SG4 gives a sheet of Ge4SSe2Te an electron affinity χ of 3.32 eV.

PBEsol+U predicts that the (10-10) facet of 2H delafossite cuprous aluminate (9.9-Å-thick slab) has an electron affinity χ of 3.46 eV.